First-principles data

We ran AM05+SOC on fcc platinum (+4.5% uniaxial strain along [110]) and found that its DOS near EF (about ±0.2 eV) is 1.510 states/eV per atom, its mean Fermi speed is 4.257 10⁵ m/s, its strain energy is 10.83 meV atom⁻¹ and its uniaxial stress (+ tensile, − compressive) is 4.264 GPa.